At the HSE06 hybrid DFT level, NiCuIn in Imma (at 4.5 GPa) shows a calculated band gap of 0.00 eV.